DFT results

When a Cl-for-O substitution in orthorhombic P4ON6 (space group #58) is calculated with r²SCAN with HSE06 band edges, the zero-phonon line for electron capture in charge state 0 is 3.10 eV, the lattice relaxation energy for electron capture by the 0 charge state is 1.38 eV, the average phonon energy for electron capture in charge state 0 is 90 meV, the lower-bound estimate of the Huang–Rhys parameter S for electron trapping in charge state 0 is 15.4, the classical ΔEb for nonradiative electron capture at charge 0 is 0.54 eV and the PL peak position for radiative electron capture by the 0 charge state is 1.72 eV.
When Cl on O's site in thortveitite (Sc2Si2O7) (space group C2/m) (site 2c at 0 0 0.5) is calculated with r²SCAN with HSE06 band edges, the ZPL energy for hole capture by the 0 charge state is 5.51 eV, the relaxation energy for hole capture in charge state 0 is 0.94 eV, the mean phonon energy ħω for hole capture at q = 0 is 81 meV, the S (Huang–Rhys, lower bound) for h⁺ capture at q = 0 is 11.6, the classical hole capture barrier (q = 0) is 5.55 eV and the emission peak energy for radiative hole capture in charge state 0 is 4.57 eV.
We ran r²SCAN+rVV10 with HSE06 band edges on a vacancy on the Te sublattice in orthorhombic GaTeCl (space group #58) (remark: further charges may be stable) and found that its zero-phonon line for electron capture in charge state +2 is 1.97 eV, its lattice relaxation energy for electron capture by the +2 charge state is 0.93 eV, its average phonon energy for electron capture in charge state +2 is 12 meV, its lower-bound estimate of the Huang–Rhys parameter S for electron trapping in charge state +2 is 80.9, its classical ΔEb for nonradiative electron capture at charge +2 is 0.29 eV and its PL peak position for radiative electron capture by the +2 charge state is 1.04 eV.
We ran r²SCAN+rVV10 with HSE06 band edges on Ca on La's site in LaPS4 (space group I41/acd) (site 8a at 0 0.25 0.38) and found that its zero-phonon line for electron capture in charge state 0 is 2.72 eV, its lattice relaxation energy for electron capture by the 0 charge state is 0.77 eV, its average phonon energy for electron capture in charge state 0 is 34 meV, its lower-bound estimate of the Huang–Rhys parameter S for electron trapping in charge state 0 is 22.4, its classical ΔEb for nonradiative electron capture at charge 0 is 1.24 eV and its PL peak position for radiative electron capture by the 0 charge state is 1.95 eV.